{"compound": "β-Si3N4(0001) functionalized with 6.0 NH2 and 6.0 NH per square nanometer", "system": "reaction N-SiH2(NHtBu)* + H → N-SiH2* + tBuNH2 (ligand's removal by a hydrogen atom; following N-H* + SiH2(NHtBu)2 → N-SiH2(NHtBu)* + tBuNH2; the grafted Si is bonded to one NH of the surface), 1.50 nm² supercell", "method": "rev-vdW-DF2//r2SCAN+rVV10", "remark": "not checked against measurements; no other adsorption site was searched", "adsorption energy prior to reaction (negative values indicate binding) [eV]": -0.15}